First-principles data

When a vanadium atom occupying an Al lattice site in α-alumina (N↑ − N↓ equivalent to 1 μB at q = +1 and 2 μB at q = 0) is calculated with HSE06 (remark: such values missed their lab check), the emission width at 0 K (electron capture at charge +1) is 0.80 eV and the emission width at 0 K (hole capture at charge 0) is 0.73 eV.